{"formula": "InGa2N3", "sg": "P3m1", "case": "Al substituting for In (site 2 of 2), 1 in 6", "xc": "HSE06@PBE", "calculated widest gap in the density of states around E_F [eV]": 1.672, "calculated HOMO-LUMO gap [eV]": 1.672}